Task: estimate the hybrid DFT (HSE06) result for orthorhombic CuGeO3 in Pmma (on the r2SCAN+D4 structure) (remark: on the structure from r²SCAN+D4).
Answer: high-frequency dielectric constant 3.47
Measurements on it find an electronic permittivity of 3.5 (along x, axis labelled x in source).

Task: estimate the DFT-LDA result for chalcopyrite ZnSiP2 in I-42d, no. 122.
Answer: high-frequency dielectric constant 10.9
In experiments on ZnSiP2 (I-42d), the electronic permittivity is 9.6 (in the basal plane).

Task: estimate the PBE+D3 result for PrAlO3 in R-3c, no. 167.
Answer: high-frequency dielectric constant 4.62

Task: estimate the DFT (r2SCAN) result for NaCl-type LiI.
Answer: high-frequency dielectric constant 3.81
Experimentally, it has an electronic permittivity of 3.8.